Computed values

crystal, symmetry, method, formation energy per atom [eV per atom]
hexagonal Nb2InN, "P63/mmc, hexagonal", r2SCAN, -0.67
cubic Rb2AgFeF6, "Fm-3m, cubic", r2SCAN+U, -2.58
orthorhombic ordered Sn0.5Ge0.5O2, "Pbcn, orthorhombic", r2SCAN, -1.84
monoclinic Ca8Ge11OsO32, "C2/m, monoclinic", r2SCAN, -2.31